First-principles data

CsNa2Cu2Cl7 (P2/c)
functional: r2SCAN+rVV10
magnetic moment: 0.00 μB per atom